monoclinic TiSn<sub>4</sub>S<sub>9</sub>Se (space group Cm), two-dimensional (2D) nanosheet, 1-layer / HSE06+D3(BJ) (remark: doubtful: differences from other cells or methods may come from unequal k-meshes, smearings or other settings) / calculated band gap: 1.18 eV